First-principles data

GGA-PBEsol gives HfTi₃Se₈ (C2/m) (+1.5% biaxial strain in (001), no Poisson relaxation) an elastic strain energy of 3.396 meV per atom and an average in-plane stress (σxx + σyy)/2 (tensile > 0) of 1.818 GPa.
r²SCAN predicts that SnGe₁₁ (C222) (ε_biax = -0.5% in the (010) plane) has an elastic strain energy of 0.584 meV per atom and an average in-plane stress (σxx + σyy)/2 (tensile > 0) of -0.595 GPa.